DFT results

When Li$_3$Ti$_2$V$_3$O$_{10}$ in P-1 is calculated with r2SCAN+U, the formation energy is -2.71 eV/atom.